Computed values

- lanthanum scandium nickel oxide (LaScNiO4) (I4mm, No. 107), external pressure of 2 GPa: GGA-PBEsol volume per atom 11 Å3/atom
- ZnB4Sn (Pmmm, No. 47): GGA-PBEsol formation energy per atom 0.5 eV atom⁻¹
- manganese rhodium arsenide (MnRhAs) (P-62m, No. 189): LAK computed band gap 0.0 eV
- magnesium zinc oxide (Mg2ZnO3) (P3m1, No. 156), -1.6% equibiaxial strain in (0001): rigid-ion Morse (force field) volume per atom 12 Å3/atom
- Ti2SnO (Cmmm): GGA-PBEsol unit-cell parameter a 5.483 Å, unit-cell edge length b 7.632 Å, c 2.930 Å, D_calc 6.241 g/cm3, mean nearest-neighbour (NN) spacing 2.193 Å
- Sn3CGe2 (P3m1): PW91 formation energy per atom 0.5 eV atom⁻¹
- zirconium titanate (ZrTiO4) (I-4m2, No. 119), biaxially strained by +2% in the (001) plane, cell otherwise fixed: r²SCAN hole effective mass mh* harmonically averaged over directions 2.700 mₑ, ΔE vs. the undeformed cell 14.10 meV atom⁻¹, mean in-plane stress σ∥ (positive = tensile) 8.345 GPa
- indium gallium telluride (InGaTe2) (P-6m2, No. 187): LDA computed band gap 0.0 eV
- Pb2PTaO6 (Amm2, No. 38): GGA-PBEsol mean nearest-neighbour (NN) spacing 1.925 Å, unit-cell parameter a 8.117 Å, unit-cell edge length b 5.795 Å, ⟨d⟩ from the P site to its 6 NNs 2.092 Å
- molybdenum(IV) selenide (MoSe2), freestanding sheet: GGA-PBEsol E_vac − E_CBM 3.8 eV
- Pd (Fm-3m), -2% biaxial strain in the (001) plane: MEAM (force field) ΔE vs. the undeformed cell 6.115 meV atom⁻¹, mean in-plane stress σ∥ (positive = tensile) -3.529 GPa
- In2PAs (P-4m2), at 2 GPa: GGA-PBE unit-cell parameter a 4.247 Å, c 5.994 Å, D_calc 5.152 g/cm3, mean nearest-neighbour (NN) spacing 2.585 Å, min. P–1NN distance 2.570 Å, distance from phosphorus to the furthest atom in its first coordination sphere 2.570 Å